HSE06 gives the complex formed by interstitial Fe and substitutional Ga in diamond cubic Si (Fd-3m) (charge +1, spin 2, about Cs symmetry, nucleus: Si with 4 Si at 2.36 to 2.42 Å and 1 Fe at 2.72 Å, 2.72 Å from the atom with the most spin) (remark: the isotropic part lacks core polarization) a smallest-magnitude principal value of the ²⁹Si hyperfine tensor of -4.18 MHz, a ²⁹Si hyperfine parameter A2 (principal values ordered by magnitude) of -5.25 MHz and a ²⁹Si principal hyperfine coupling constant of largest magnitude of -8.93 MHz.